Calculated properties

Compound & System & Functional & Remark & Result \\
\hline
4H-silicon carbide & P–O complex (P_Si–O_i), 4H polytype, charge -1, Cs symmetry, local vibrational mode: the 3rd highest of 5, in a phonon gap & HSE06 at r2SCAN's lattice & its lab check passed, but had no case like this & ν_harm 674 cm-1 \\
β-Si3N4(0001) with NH2 and NH coverages of 6.0 and 6.0 nm⁻² & band of the symmetric Si-O stretch of O bonded to C and Si (mixed with the Si-C stretch of CH2 bonded to C and Si; skeletal bend at Si bonded to C, N and two O; the higher in wavenumber of 2 such; one mode per cell) at the reacting site after the step N-H* + Si(nPr)(OMe)3 → N-Si(nPr)(OMe)2* + MeOH, supercell cross-section 1.5 nm² & PBEsol & such values missed their lab check in r2SCAN+rVV10; the product may have lower forms & ν̃_harm 746 cm-1 \\
pristine Ru(0001) & band of the symmetric Ti-Cl stretch of Cl bonded to Ru and Ti (mixed with the Ti-Cl stretch of Cl bonded to two Ru and Ti; Ru-Ti stretch of Ti bonded to three Cl and Ru; one mode per cell) at the reacting site after the step TiCl4 → TiCl3* + Cl*, supercell cross-section 1.0 nm² & r2SCAN+rVV10 & such values missed their lab check in r2SCAN+rVV10; the product may have lower forms & ν̃_harm 331 cm-1 \\
bare Mo(110) & band of the umbrella of CH3 bonded to three Mo (mixed with the antisymmetric deformation of CH3 bonded to three Mo; one mode per cell) at the reacting site after the step InMe3 → InMe2* + Me*, 1.1 nm² cell & rev-vdW-DF2 & such values missed their lab check in r2SCAN+rVV10; the product may have lower forms & ν̃_harm 1207 cm-1 \\